DFT results

When Cs3RhO3 (Cmcm) is calculated with r2SCAN+rVV10 shifted to the HSE06 gap, the n∞ is 1.93, the electronic dielectric constant is 3.72, the refractive index at 589 nm is 2.00, the birefringence Δn at long wavelengths is 0.133, the Δn(589 nm) is 0.149 and the photon energy at which the direct absorption coefficient reaches 1 μm⁻¹ is 2.66 eV.
We ran r2SCAN on HfNb2Ga (Cmcm) and found that its Vzz(Hf) is 14.8 ×10²¹ V/m², its asymmetry parameter of the electric field gradient at Hf is 0.11, its Hf quadrupolar coupling constant CQ (absolute value) is 1206 MHz, its highest nuclear quadrupole resonance frequency of hafnium is 258 MHz, its Vzz(Ga) is 5.14 ×10²¹ V/m² and its asymmetry parameter of the electric field gradient at Ga is 0.33.
We ran r2SCAN on Eu2O2S (P-3m1) and found that its S 3p PDOS per atom integrated over occupied states is 4.6 and its sulfur 3p band centre (filled states only, Fermi level at zero) is -1.68 eV.
We ran HSE06 on AgFeZr2F11 (C2/m) and found that its magnitude of the largest Fe magnetic moment within atomic spheres is 3.49 μB.
When LaTaO4 (Pbca) is calculated with r2SCAN + spin-orbit coupling, the valence-band spin splitting is 0.00 meV, the k-linear spin-splitting coefficient of the valence band is 0.00 eV Å, the conduction-band spin splitting Δc is 0.00 meV and the linear spin-splitting coefficient of the conduction band is 0.00 eV Å.
We ran r2SCAN+rVV10 on C7H13NO8 (P2_1) and found that its E_above_hull is 135 meV/atom, its energy of cohesion is 4.57 eV per atom and its ρ is 1.63 g/cc.
When CaY2HfP4 (P2/m) is calculated with r2SCAN, the E_form is -1.60 eV per atom.
We ran r2SCAN+rVV10 on C12H30CdI10N6O6 (P-1) and found that its Vzz(Cd) is 2.09 ×10²¹ V/m² and its asymmetry parameter of the electric field gradient at Cd is 0.77.
We ran r2SCAN+rVV10 on LaIn4SnS8 (R3m) and found that its g(EF) is 0.17 per eV per atom.
When NbVCTe2 (P3m1) is calculated with r2SCAN+rVV10, the V–C nearest-neighbor distance is 2.15 Å, the Nb–C nearest-neighbor distance is 2.24 Å, the V–Te nearest-neighbor distance is 2.71 Å and the Nb–Te nearest-neighbor distance is 2.82 Å.
We ran r2SCAN + spin-orbit coupling on AcAuSbH (P3m1) and found that its valence-band spin splitting is 20 meV, its k-linear spin-splitting coefficient of the valence band is 0.54 eV Å, its conduction-band spin splitting Δc is 4 meV and its linear spin-splitting coefficient of the conduction band is 0.27 eV Å.
We ran r2SCAN+rVV10 on Na3TlCl4 (Pmmm) and found that its theoretical min. direct gap (incl. SOC) is 3.08 eV.